## spinel Ni₂GeO₄, Sc(Ni), sublattice concentration 1/8
r2SCAN meta-GGA results
lattice constant a: 8.291 Å
mean dopant-site bond length (CN = 6): 2.097 Å
relative change in volume per atom: 2.529 %

## Ag₂ThBa₂Se₅ in C2/m, no. 12, (100) surface, film thickness 19.0 Å
GGA-PBEsol results
E_vac − E_VBM: 4.32 eV

## SnSi₅C₆ in Cm, no. 8, neutral Vac(Si) (site 1 of 5), calculated in a cell of 36 atoms
r2SCAN meta-GGA results
remark: doubtful: the run may have ended in a false, metastable or unconverged electronic or spin state
total spin moment per cell: 2 Bohr magnetons
maximum atom-resolved spin moment: 0.374 Bohr magnetons

## Mg7In2Ga2 in C2/m
PET-OMat-S (machine-learned potential) results
K0: 39 GPa

## Al₂PAs in R-3m, no. 166
SCAN+rVV10 results
DOS within ~0.2 eV of EF: 0.282 states/eV per atom

## Sc4Pt3Ag in R-3m
HSEsol results
DOS within ~0.4 eV of EF: 0.481 states/eV per atom

## Mn₃Zr₃Ge₂Si, (10-10) slab, approximately 11 Å thick, indexed in the unit cell of the ordered structure
GGA-PBEsol results
DOS within ~0.2 eV of EF: 0.862 states/eV per atom
spin polarisation near the Fermi level: -20.03 %
maximum atom-resolved spin moment: 2.764 Bohr magnetons

## AlCu₂Ni in I4/mmm, no. 139, (100) surface, film thickness 5.3 Å
vdW-DF2 results
remark: doubtful: it includes the strain energy of another functional's geometry
E_surf: 1.20 J/m^2